## amino-functionalized HfO2(001) (monoclinic phase, μ-NH2 coverage 3.8/nm², μ-OH coverage 3.8/nm²), reaction O-H* + HfCl4 → O-HfCl3* + HCl at a full inhibitor layer of butanethiol (bound by BuSH + NH2* → C4H9S* + NH3; 3.8 per nm²), less one molecule per cell,, 1.06 nm² cell, gas at 10 Pa
transition-state theory on r²SCAN+rVV10 results
remark: not checked against measurements; no saddle was found; the products lie above the transition state; the slab has a lower form; with estimated vibrations
log10 of the reactive sticking coefficient at 250 °C: -0.1